Computed values

reactant complex of the gas-phase protolysis Co(tmeda)Cl2 + H2O2 → Co(tmeda)(OOH)Cl + HCl, quartet; tmeda: tetramethylethylenediamine
functional: ωB97X-D3(BJ)
Co-Cl distance (bond that the reaction breaks): 2.27 Å
Co-Cl Mayer bond order (bond that the reaction breaks): 0.74
H-O distance (bond that the reaction breaks): 0.99 Å
H-O Mayer bond order (bond that the reaction breaks): 0.92
Co-O distance (bond that the reaction forms): 2.37 Å
Co-O Mayer bond order (bond that the reaction forms): 0.21